Calculated properties

1. RuTi (Pm-3m), vacancy-mediated migration of Sb, substitutional on the Ti site, paired with V_Ti: DFT-r2SCAN net Bader charge of the Sb atom in the transition state 0.41 e, local magnetic moment on Sb in the transition state 0 μB, transition-state relaxation volume 4.8 Å3, closest Sb-Ru contact in the saddle-point configuration 2.42 Å
2. HfC (Fm-3m), substitutional Sb on the C site: DFT-r2SCAN Bader charge on Sb -1.05 e, μ(Sb) 0 μB, defect relaxation volume 21.5 Å3, shortest antimony-hafnium distance 2.57 Å, shortest antimony-carbon distance 3.32 Å